First-principles data

Sr2YLuAg2Se6 (No. 8) / DFT (r2SCAN) (remark: without LO-TO splitting) / ω_max(Γ): 200 1/cm
PbLa2SnO6 (No. 146) / DFT (r2SCAN) (remark: without LO-TO splitting) / ω_max(Γ): 577 1/cm
Cr2InB (No. 194) / hybrid DFT (HSE06) (remark: doubtful; without LO-TO splitting) / ω_max(Γ): 541 1/cm
La2PdCuGe2 (No. 187), at 6 GPa / DFT (r2SCAN) (remark: without LO-TO splitting) / ω_max(Γ): 249 1/cm
ordered PbS0.25Se0.5Te0.25 (No. 65) / DFT-LDA (remark: without LO-TO splitting) / ω_max(Γ): 172 1/cm
BaTiIrIn (No. 216) / N12 (remark: without LO-TO splitting) / ω_max(Γ): 164 1/cm
La6Al2O (No. 225), -0.75% uniaxial strain along [110] / hybrid DFT (HSE06) (remark: without LO-TO splitting) / ω_max(Γ): 308 1/cm
Hf2NbSn (No. 123) / PET-OMat-S (machine-learned potential) (remark: without LO-TO splitting) / ω_max(Γ): 188 1/cm